First-principles data

Crystal; Case; Functional; Remark; 0 K thermochemical threshold energy [eV]
electron-impact ion-pair formation from gas-phase SiH(OSiH3) yielding SiH⁺ and SiH3O⁻; -; B2GP-PLYP-D3(BJ)//ωB97X-D3(BJ); not checked against measurements; 9.98
F⁻ formation from gaseous ZrF(OH)3 by electron-induced ion-pair dissociation, leaving Zr(OH)3⁺; -; PBE0-D3(BJ)//ωB97X-D3(BJ); not checked against measurements; 9.65
gas-phase dissociative electron attachment e⁻ + ZnCl(OMe) → ZnCl + OCH3⁻; -; r2SCAN-D4//ωB97X-D3(BJ); not checked against measurements; 1.88
gas-phase dissociative electron attachment e⁻ + Ta(NtBu)H3 → TaH3⁻ + NtBu; -; PBE0-D3(BJ)//ωB97X-D3(BJ); not checked against measurements; 5.54
gas-phase negative ion formation via e⁻ + SnFBr3 → SnBr3 + F⁻; -; CCSD(T)//ωB97X-D3(BJ); not checked against measurements; 1.29
the gas-phase dissociative electron attachment e⁻ + InF3(NCMe) → InF3⁻ + MeCN; NCMe: acetonitrile; r2SCAN-D4//ωB97X-D3(BJ); not checked against measurements; -1.42
gas-phase dissociative ionization e⁻ + Ni(OH)(acac) → Ni(OH)⁺ + acac + 2 e⁻; acac: acetylacetonato; ωB97M-V//ωB97X-D3(BJ); not checked against measurements; 12.49
gas-phase electron-impact dissociative ionization SiH2(C2H4) + e⁻ → C2H4⁺ + SiH2 + 2e⁻; -; PBE0-D3(BJ)//ωB97X-D3(BJ); not checked against measurements; 12.37
the gas-phase dissociative electron attachment e⁻ + TiCl(OEt) → TiCl + OEt⁻; -; r2SCAN-D4//ωB97X-D3(BJ); not checked against measurements; 3.16
gas-phase dissociative ionization e⁻ + MoCp(NH2) → Mo(NH2)⁺ + Cp + 2 e⁻; -; CCSD(T)//ωB97X-D3(BJ); not checked against measurements; 10.76
gas-phase electron-impact dissociative ionization e + POF3 → POF2⁺ + F + 2e; -; CCSD(T)//ωB97X-D3(BJ); not checked against measurements; 16.11
gas-phase DEA pathway from SiH(CF3) to the fragment anion CF3⁻ and its neutral counterpart SiH; -; CCSD(T)//ωB97X-D3(BJ); not checked against measurements; 1.28
capture of a free electron by vapor-phase TaCl5(AsH3) with dissociation to TaCl5⁻ + AsH3; -; r2SCAN-D4//ωB97X-D3(BJ); not checked against measurements; -1.93
gas-phase negative ion formation via e⁻ + IrFCl → IrCl + F⁻; -; PBE0-D3(BJ)//ωB97X-D3(BJ); not checked against measurements; 1.38
dissociative (e,2e) ionization of gas-phase Sr(O2CH) to Sr⁺ and neutral O2CH; -; PBE0-D3(BJ)//ωB97X-D3(BJ); not checked against measurements; 10.30
gas-phase dissociative electron attachment e⁻ + RuMe4 → RuMe3⁻ + CH3; -; CCSD(T)//ωB97X-D3(BJ); not checked against measurements; 1.67
gas-phase dissociative ionization e⁻ + As(OMe) → As⁺ + OCH3 + 2 e⁻; -; B2GP-PLYP-D3(BJ)//ωB97X-D3(BJ); "not checked against measurements; an atom's spin-orbit lowering may be too small"; 12.41
gas-phase dissociative electron attachment e⁻ + MoO2Cl(OEt) → MoOCl(OEt) + O⁻; -; B2GP-PLYP-D3(BJ)//ωB97X-D3(BJ); not checked against measurements; 5.26
gas-phase electron-impact dissociative ionization e + HfF3(NH3) → HfF2(NH3)⁺ + F + 2e; -; ωB97M-V//ωB97X-D3(BJ); not checked against measurements; 12.65
gas-phase ion-pair formation e⁻ + (SiMeCl2)2 → SiMeCl2⁺ + SiMeCl2⁻ + e⁻; parent molecule: 1,1,2,2-tetrachloro-1,2-dimethyldisilane; PBE0-D3(BJ)//ωB97X-D3(BJ); not checked against measurements; 8.54
the gas-phase dissociative ionization e⁻ + Co(iPr-amd) → Co⁺ + iPr-amd + 2 e⁻; iPr-amd: N,N'-diisopropylacetamidinato; r2SCAN-D4//ωB97X-D3(BJ); not checked against measurements; 11.02
gas-phase ion-pair formation e⁻ + Ir(Me-amd) → Ir⁻ + Me-amd⁺ (rearranged) + e⁻; Me-amd: N,N'-dimethylacetamidinato; PBE0-D3(BJ)//ωB97X-D3(BJ); not checked against measurements; 9.71
gas-phase negative ion formation via e⁻ + WSCl4 → WCl4 + S⁻; -; B2GP-PLYP-D3(BJ)//ωB97X-D3(BJ); not checked against measurements; 2.45
the gas-phase dissociative electron attachment e⁻ + ZrCp(NMe2) → ZrCp + NMe2⁻; -; PBE0-D3(BJ)//ωB97X-D3(BJ); "not checked against measurements; a ground state's spin is unsure"; 3.24
gas-phase dissociative ionization e⁻ + Rh(C5Me5)(C2H4) → Rh(C5Me5) + C2H4⁺ + 2 e⁻; -; B2GP-PLYP-D3(BJ)//ωB97X-D3(BJ); not checked against measurements; 12.72
dissociative ionisation of gas-phase Si2Br6 by electron impact, giving SiBr3⁺, neutral SiBr3 and 2 outgoing electrons; parent molecule: hexabromodisilane; B2GP-PLYP-D3(BJ)//ωB97X-D3(BJ); not checked against measurements; 10.73
the gas-phase dissociative electron attachment e⁻ + HfCpH3 → HfCpH2⁻ + H; -; CCSD(T)//ωB97X-D3(BJ); "not checked against measurements; a ground state's spin is unsure"; 2.83
gas-phase dissociative electron attachment e⁻ + As(SiMe3)Cl2 → AsCl2⁻ + SiMe3; -; r2SCAN-D4//ωB97X-D3(BJ); "not checked against measurements; a ground state's spin is unsure"; 0.95
the gas-phase dissociative ionization e⁻ + SnEtCl2 → SnEtCl⁺ + Cl + 2 e⁻; -; CCSD(T)//ωB97X-D3(BJ); not checked against measurements; 10.75
gas-phase dissociative ionization e⁻ + GaCl2(Me-amd) → GaCl2 + Me-amd⁺ (rearranged) + 2 e⁻; Me-amd: N,N'-dimethylacetamidinato; r2SCAN-D4//ωB97X-D3(BJ); not checked against measurements; 12.16
the gas-phase dissociative electron attachment e⁻ + VO(NH2)3 → VO(NH2)2⁻ + NH2; -; CCSD(T)//ωB97X-D3(BJ); "not checked against measurements; some of this molecule's thresholds have a large triples correction"; 2.60
the gas-phase ion-pair formation e⁻ + Ge(CH2Ph)Cl3 → Ge(CH2Ph)Cl2⁺ + Cl⁻ + e⁻; -; ωB97M-V//ωB97X-D3(BJ); not checked against measurements; 7.71